Computed values

r2SCAN gives HfMo₄ (C2/m) an electric field gradient (EFG) Vzz at hafnium nuclei of 8.91 ×10²¹ V/m², an EFG asymmetry (Hf) of 0.01, a modulus of the hafnium nuclear quadrupole coupling e²Qq/h of 726 MHz and a Hf NQR frequency ν_NQR (highest line) of 156 MHz.

r2SCAN gives Ba₂Ag₅Zn₄ (C2/m) a mean atoms-in-molecules (AIM) charge on Ba of 1.26 e, a mean atoms-in-molecules (AIM) charge on Ag of -0.40 e and a mean atoms-in-molecules (AIM) charge on Zn of -0.13 e.

r2SCAN gives Yb₂Ni₃B₆ (Cmmm) a d ln μ/d ln V of the magnetic moment μ of -0.39 and a bulk modulus under hydrostatic loading of 187 GPa.

r2SCAN predicts that Ti₂Cu₃Si (P6₃/mmc) (remark: metallic, and in good metals electrons carry most of the heat) has a B/G ratio of 1.69, a longitudinal sound velocity of 6.62 km s⁻¹, a sound velocity vT (shear mode) of 3.81 km s⁻¹, a vm of 4.23 km s⁻¹, a ΘD of 532 K and a κph,min of 1.4 W/(m·K).